Within rev-vdW-DF2, the reaction Mo(CH3NCH2)(N(CH3)2)* → Mo(N(CH3)2)* + CH3NCH2* on Mo(110) is found to have a Mo–N distance in the transition state, breaking bond of 2.92 Å, a rigid-slab imaginary frequency at the first-order saddle point, given as a positive number of 114 cm⁻¹, a net charge on the adsorbate at the saddle point (Bader partitioning) of -1.03 e and an E_ZPE(TS) − E_ZPE(IS) of -0.02 eV.
Within rev-vdW-DF2, the formation of Mo(C6H6)* and NH2* from Mo(C6H6)(NH2)* on the Mo/N-terminated (001) facet of β-phase Mo2N is found to have a Mo–N distance in the transition state, breaking bond of 2.72 Å, a rigid-slab imaginary frequency at the first-order saddle point, given as a positive number of 130 cm⁻¹, a net charge on the adsorbate at the saddle point (Bader partitioning) of -0.43 e and an E_ZPE(TS) − E_ZPE(IS) of -0.03 eV.